DFT results

Compound, Symmetry, System, Functional, Remark, Result, observed
KTe, Pbam, -, r2SCAN+D3(BJ), doubtful, mean electronic relative permittivity 6.485; long-wavelength refractive index (mean over directions) 2.547, -
CsRbLiBi, P21/m, -, SevenNet-l3i5+D3(BJ) (machine-learned potential), doubtful: it relaxed to a cell whose proportions differ from the given one's by over 8%, volume 41 Å³/atom, -
CaMg2NP, P4/mmm, -, PBEsol, -, volume 16 Å³/atom, -
BaZrCo2, P4/mmm, -, HSE06, -, transverse speed of sound in a polycrystal 2.200 km/s; elastic Debye temperature 258.2 K, -
Ga2In3As3Sb2, Imm2, -, Hartree-Fock, -, volume 30 Å³/atom, -
CaCoCu2O4, P4/mmm, -, PBEsol, -, calculated band gap 0.0 eV, -
Sc4Sb2AsTe, Cmmm, -, HSE06, -, volume 24 Å³/atom, -
FrOsF6, R-3m, -, RS-DDH, -, net moment 0.4 μB/atom, -
Na2YAgIBr5, P1, -, HSE06, -, energy of formation -1.6 eV/atom, -
CaMgVI6, P312, -, rVV10, -, net moment 0.3 μB/atom, -
YPb2NbO6, C2/m, -, PBEsol, -, mean electron mass 0.33 m_e, -
VWO5, P4/n, -, HSE06+D3(BJ), -, volume 13 Å³/atom, -
3R-WS2, R3m, +6.75% shear strain between [11-20] and [0001], MACE-MPA-0+D3(BJ) (machine-learned potential), -, lowest optical phonon at the zone centre (negative if imaginary) 274.4 cm⁻¹, -
Al6P2AsSb3, P3m1, "+3% equibiaxial strain in (11-20), other strain components zero", PET-OMAD-S (machine-learned potential), -, "energy relative to the unstrained cell 19.62 meV/atom; mean in-plane stress, positive in tension 3.914 GPa", -
Cs2TaNbO6, Imm2, -, MACE-MPA-0 (machine-learned potential), -, lowest optical phonon at the zone centre (negative if imaginary) 44.52 cm⁻¹, -
Ba2NiCu, R3m, -, optPBE-vdW, -, volume 34 Å³/atom, -
Ag2HfI6, R-3, -, r2SCAN+D3(BJ), -, volume 35 Å³/atom, -
Zn2ZrN2, P-3m1, -, r²SCAN, without LO-TO splitting, top optical phonon 559 cm-1, -
ZnTiO3, Pnma, -, r²SCAN, -, calculated band gap 2.6 eV, ZnTiO3 (R-3): band gap 3.06 eV
YHf2N3, I4/mmm, -, LDA (VWN), -, calculated band gap 0.0 eV, -
Mg3HgO4, P-6m2, -, HSE06, -, calculated band gap 1.1 eV, -
Ga2Al2AsSb3, P3m1, -2% (11-20) biaxial strain, HSE06, -, "energy relative to the unstrained cell 8.742 meV/atom; mean in-plane stress, positive in tension -2.556 GPa", -
La4Sc, R-3m, -, PET-MAD-S 1.6 (machine-learned potential), -, energy of formation 0.1 eV/atom, -
Nb3Ni, Pm-3n, -, TM, -, volume 16 Å³/atom, -